Computed values

r2SCAN run on orthorhombic Ge₂Ni₃Ru (#26) finished: number of 4p electrons per germanium atom in filled states = 3.0, Ge 4p-band center vs. EF (occupied states) = -4.46 eV
r2SCAN+U run on triclinic O₂₄P₆VW₃ (#1) finished: number of 2p electrons per oxygen atom in filled states = 5.0, oxygen 2p band centre (filled states only, valence band top at zero) = -5.00 eV